Calculated properties

r²SCAN gives the trigonal Ti₄SiN₃ (10-13) surface (P-3m1) a surface formation energy of 1.83 J/m². r²SCAN gives the trirutile magnesium ditantalate (100) surface a surface formation energy of 1.29 J/m².